{"formula": "BaIrTeO6", "sg": "P312", "xc": "r2SCAN meta-GGA", "electron mass (in the ab plane) [m_e]": 6.3, "electron mass (along c) [m_e]": 36}
{"formula": "C3H8NO5P", "sg": "P2_1/c", "xc": "r2SCAN+rVV10 shifted to the HSE06 gap", "refractive index at 589 nm (along b)": 1.57, "refractive index at 589 nm (at 32° from c)": 1.58, "refractive index at 589 nm (at 50° from a)": 1.60}
{"formula": "Rb2TlMg2Br7", "sg": "I4/mmm", "xc": "r2SCAN+rVV10 shifted to the HSE06 gap", "refractive index at 589 nm (across c)": 1.88, "refractive index at 589 nm (along c)": 1.87}
{"formula": "YSc2B6", "sg": "P6/mmm", "xc": "r2SCAN meta-GGA", "bulk modulus [GPa]": 184}